Relaxed structures from a DFT study of the asymmetric 21.8° grain boundary (1 -5 3)/(1 -17 5) (Σ21) in fcc Cu

They can include metastable forms and reference structures, such as a clean host or a free molecule. Learned potentials proposed many of the starting structures, and made any amorphous part.

A form of the boundary (Cu144), relaxed in r2SCAN:
144
Lattice="6.6894 0 0.0044 3.3447 8.4804 0.0068 -1.5968 -3.5272 29.3464" pbc="T T T"
Cu 0 0 0
Cu 3.335 2.836 0.048
Cu 2.391 0.576 0.621
Cu 5.733 3.394 0.564
Cu 9.084 6.207 0.626
Cu 4.779 1.128 1.182
Cu 8.122 3.967 1.215
Cu 4.781 6.778 1.225
Cu 7.178 1.718 1.793
Cu 7.179 7.326 1.77
Cu 3.806 4.518 1.88
Cu 6.212 5.073 2.36
Cu 9.57 7.91 2.422
Cu 2.863 2.292 2.488
Cu 1.923 0.009 2.997
Cu 5.253 2.821 2.962
Cu 8.611 5.652 3.083
Cu 4.284 0.538 3.54
Cu 7.691 3.438 3.654
Cu 4.268 6.175 3.665
Cu 6.665 6.729 4.142
Cu 6.745 1.173 4.18
Cu 3.302 4.024 4.543
Cu 5.743 4.447 4.717
Cu 2.365 1.75 4.931
Cu 9.036 7.44 4.861
Cu 1.404 -0.612 5.303
Cu 4.814 2.129 5.276
Cu 8.066 5.294 5.614
Cu 3.625 -0.064 5.862
Cu 7.279 2.974 6.096
Cu 5.827 6.082 6.465
Cu 6.652 0.612 6.622
Cu 3.351 6.441 6.885
Cu 5.09 3.747 6.962
Cu 2.719 4.028 7.253
Cu 4.577 1.299 7.502
Cu 2.17 1.659 7.605
Cu 7.752 7.126 7.639
Cu 7.147 4.716 7.998
Cu 1.844 -0.698 8.084
Cu 6.589 2.317 8.453
Cu 4.719 5.364 8.666
Cu 6.163 -0.195 8.864
Cu 4.147 2.946 9.119
Cu 2.373 5.804 9.211
Cu 3.69 0.384 9.475
Cu 1.822 3.396 9.609
Cu 6.646 6.44 9.804
Cu 1.36 0.975 10
Cu 6.138 4.007 10.243
Cu 4.261 7.022 10.44
Cu 5.637 1.537 10.633
Cu 3.749 4.579 10.893
Cu 5.193 -0.933 11.039
Cu 3.251 2.107 11.273
Cu 8.056 5.112 11.439
Cu 2.797 -0.346 11.664
Cu 7.563 2.668 11.841
Cu 5.676 5.696 12.052
Cu 0.407 0.23 12.244
Cu 5.182 3.236 12.458
Cu 3.277 6.264 12.668
Cu 4.707 0.782 12.858
Cu 2.787 3.803 13.074
Cu 7.579 6.813 13.264
Cu 2.313 1.352 13.474
Cu 7.095 4.367 13.661
Cu 1.841 -1.093 13.872
Cu 6.619 1.92 14.065
Cu 4.706 4.937 14.269
Cu 6.142 -0.527 14.471
Cu 4.228 2.485 14.675
Cu 2.315 5.497 14.879
Cu 3.751 0.032 15.08
Cu 1.837 3.049 15.285
Cu 6.616 6.062 15.478
Cu 1.362 0.602 15.688
Cu 6.144 3.617 15.875
Cu 0.878 -1.844 16.086
Cu 5.67 1.166 16.275
Cu 3.749 4.187 16.492
Cu 5.179 -1.295 16.682
Cu 3.275 1.733 16.892
Cu 8.05 4.74 17.105
Cu 2.781 -0.727 17.297
Cu 0.893 2.301 17.508
Cu 5.659 5.315 17.685
Cu 0.401 -0.142 17.91
Cu 5.206 2.863 18.077
Cu 3.264 5.902 18.31
Cu 4.708 0.39 18.457
Cu 2.82 3.432 18.717
Cu 4.195 -2.053 18.909
Cu 2.318 0.963 19.106
Cu 7.097 3.994 19.349
Cu 1.811 -1.471 19.545
Cu 6.635 1.573 19.74
Cu 4.766 4.586 19.875
Cu 6.084 -0.834 20.138
Cu 4.31 2.023 20.231
Cu 2.294 5.164 20.486
Cu 3.737 -0.395 20.684
Cu 1.867 2.652 20.897
Cu 6.613 5.667 21.265
Cu 1.309 0.254 21.352
Cu 0.705 -2.157 21.71
Cu 6.286 3.31 21.744
Cu 3.879 3.67 21.847
Cu 5.737 0.941 22.096
Cu 3.367 1.222 22.388
Cu 5.105 -1.471 22.464
Cu 1.804 4.358 22.728
Cu 2.63 -1.113 22.884
Cu 1.177 1.995 23.253
Cu 4.831 5.033 23.488
Cu 0.391 -0.325 23.736
Cu 7.053 5.581 24.047
Cu 3.643 2.84 24.074
Cu 6.092 3.219 24.418
Cu -0.579 -2.471 24.488
Cu 2.713 0.522 24.633
Cu 5.155 0.945 24.807
Cu 1.792 -1.76 25.207
Cu 1.712 3.796 25.169
Cu 4.188 -1.206 25.685
Cu 0.766 1.531 25.695
Cu 4.173 4.432 25.81
Cu -0.155 -0.683 26.267
Cu 3.204 2.148 26.387
Cu 6.534 4.96 26.352
Cu -1.113 -2.941 26.927
Cu 5.594 2.677 26.861
Cu 2.244 -0.104 26.989
Cu 4.651 0.451 27.469
Cu 1.278 -2.357 27.579
Cu 1.279 3.251 27.557
Cu 3.676 -1.809 28.124
Cu 0.334 1.002 28.134
Cu 3.677 3.841 28.167
Cu -0.627 -1.238 28.724
Cu 6.066 4.393 28.728
Cu 2.723 1.575 28.785
Cu 5.121 2.133 29.301
